RhYC2 (space group #38), uniaxial strain ε = +2% along [010] by HSE06 -> density of states within about 0.2 eV of the Fermi level 0.123 states/eV per atom, energy relative to the unstrained cell 3.661 meV/atom, uniaxial stress, positive in tension 4.290 GPa
MnFe (space group #221) by HSE12 -> density of states within about 0.2 eV of the Fermi level 0.508 states/eV per atom, spin polarisation near the Fermi level -55.12 %, largest spin moment on one atom 4.177 μB
TaMoCN (space group Pmm2) by HSE12 -> density of states within about 0.2 eV of the Fermi level 0.046 states/eV per atom
CaCu2 (space group Imma) by HSE06 -> density of states within about 0.2 eV of the Fermi level 0.318 states/eV per atom, shear modulus (Hill average) 25.17 GPa, Young's modulus (Hill average) 65.15 GPa, Poisson's ratio (Hill average) 0.294, longitudinal speed of sound in a polycrystal 4.235 km/s, transverse speed of sound in a polycrystal 2.287 km/s
InCuMg (space group #216) by optPBE-vdW -> density of states within about 0.2 eV of the Fermi level 0.411 states/eV per atom, mean Fermi velocity 10.44 10⁵ m/s, shear modulus (Hill average) 22.69 GPa, Young's modulus (Hill average) 59.76 GPa, elastic constant C11 87.08 GPa, elastic constant C12 38.14 GPa
MoB3 (space group #166), (0001) plane strained biaxially by +0.8% by HSE12s -> density of states within about 0.2 eV of the Fermi level 0.098 states/eV per atom, energy relative to the unstrained cell 2.264 meV/atom, mean in-plane stress, positive in tension 5.070 GPa
Hf4N2AsSb (space group P-6m2) by r2SCAN -> density of states within about 0.2 eV of the Fermi level 0.295 states/eV per atom
hcp Fe (space group P63/mmc), +2.25% shear strain between [0001] and [1-100] by LDA (VWN) -> density of states within about 0.2 eV of the Fermi level 1.199 states/eV per atom, mean Fermi velocity 3.748 10⁵ m/s
YCaB4 (space group #191) by BEEF-vdW -> density of states within about 0.2 eV of the Fermi level 0.256 states/eV per atom
Cd4S3Se (space group I4/mmm) by LDA -> density of states within about 0.2 eV of the Fermi level 0.223 states/eV per atom
ScCu2Ga (space group P4/mmm) by rev-vdW-DF2 -> density of states within about 0.2 eV of the Fermi level 0.439 states/eV per atom, mean Fermi velocity 5.393 10⁵ m/s
AlPd2Ta (space group #123), (001) plane strained biaxially by -1% by PBEsol -> density of states within about 0.2 eV of the Fermi level 0.618 states/eV per atom, mean Fermi velocity 5.076 10⁵ m/s, energy relative to the unstrained cell 2.067 meV/atom, mean in-plane stress, positive in tension -2.110 GPa
ZrCo3B (space group Pm-3m) by PBEsol+SOC -> density of states within about 0.2 eV of the Fermi level 0.248 states/eV per atom
TiScY (space group #107), lattice fixed to that of YScZr by HSE06 -> density of states within about 0.2 eV of the Fermi level 1.101 states/eV per atom, mean Fermi velocity 2.665 10⁵ m/s
CuMo3 (space group #71) by LDA (VWN) -> density of states within about 0.2 eV of the Fermi level 0.798 states/eV per atom, mean Fermi velocity 4.030 10⁵ m/s
Ti3Co2Ir3 (space group P-62m), -3.6% uniaxial strain along [0001] by optB88-vdW -> density of states within about 0.2 eV of the Fermi level 0.986 states/eV per atom
VNb4CN4 (space group #187) by HSE06 -> density of states within about 0.2 eV of the Fermi level 0.200 states/eV per atom
LaSr (space group #164) by HSE06 -> density of states within about 0.2 eV of the Fermi level 1.104 states/eV per atom, shear modulus (Hill average) 7.61 GPa, Young's modulus (Hill average) 19.96 GPa, elastic constant C11 30.65 GPa, elastic constant C12 17.13 GPa, elastic constant C13 5.88 GPa
Pd4SnBi (space group F-43m) by PBEsol -> density of states within about 0.2 eV of the Fermi level 1.077 states/eV per atom, elastic constant C11 129.9 GPa, elastic constant C12 143.1 GPa, elastic constant C44 3.85 GPa
TiSi2-type TiGe2, (001) plane strained biaxially by +1% by LDA -> density of states within about 0.2 eV of the Fermi level 0.341 states/eV per atom, energy relative to the unstrained cell 2.166 meV/atom, mean in-plane stress, positive in tension 2.409 GPa
CdYSi (space group #189) by r2SCAN -> density of states within about 0.2 eV of the Fermi level 0.728 states/eV per atom
NiAs-type NbS, (10-10)-plane biaxial strain: +3%, cell clamped out of plane by vdW-DF3-opt1 -> density of states within about 0.2 eV of the Fermi level 0.738 states/eV per atom, mean Fermi velocity 4.813 10⁵ m/s, energy relative to the unstrained cell 35.48 meV/atom, mean in-plane stress, positive in tension 11.68 GPa
Pt3Cu (space group P63/mmc) by r2SCAN+rVV10 -> density of states within about 0.2 eV of the Fermi level 0.880 states/eV per atom
WNbAsP (space group #44) by r2SCAN+D3(BJ)-ATM -> density of states within about 0.2 eV of the Fermi level 0.394 states/eV per atom, mean Fermi velocity 4.909 10⁵ m/s
CuNiBa2As2 (space group #187), lattice fixed to that of Ba2NiAuAs2 by optB86b-vdW -> density of states within about 0.2 eV of the Fermi level 0.641 states/eV per atom, largest spin moment on one atom 0.059 μB
Zn2AuAgZr2 (space group #187), under an applied pressure of 2.5 GPa by PBEsol -> density of states within about 0.2 eV of the Fermi level 0.518 states/eV per atom
CoIr4 (space group #166) by vdW-DF2 -> density of states within about 0.2 eV of the Fermi level 1.037 states/eV per atom, spin polarisation near the Fermi level -11.67 %, largest spin moment on one atom 1.532 μB
hexagonal ZrO, +5.4% shear, axes [0001] and [1-100] by BEEF-vdW -> density of states within about 0.2 eV of the Fermi level 0.047 states/eV per atom, energy relative to the unstrained cell 14.79 meV/atom, shear stress 6.634 GPa
GaLaInCa (space group #216) by HSE06 -> density of states within about 0.2 eV of the Fermi level 0.631 states/eV per atom, mean Fermi velocity 5.897 10⁵ m/s
PtRuZrSc (space group #216), (001) plane strained biaxially by +2% by BLYP -> density of states within about 0.2 eV of the Fermi level 0.690 states/eV per atom, mean Fermi velocity 4.537 10⁵ m/s, mean in-plane stress, positive in tension 1.448 GPa
V3HfC2N2 (space group #156) by PBEsol -> density of states within about 0.2 eV of the Fermi level 0.742 states/eV per atom, shear modulus (Hill average) 167.8 GPa, Young's modulus (Hill average) 421.6 GPa, elastic constant C11 474.9 GPa, elastic constant C12 101.6 GPa, elastic constant C13 235.9 GPa
Rh3Ti (space group #221), uniaxial strain ε = +1.5% along [111] by HSE03 -> density of states within about 0.2 eV of the Fermi level 0.660 states/eV per atom, mean Fermi velocity 5.202 10⁵ m/s, energy relative to the unstrained cell 4.190 meV/atom, uniaxial stress, positive in tension 6.425 GPa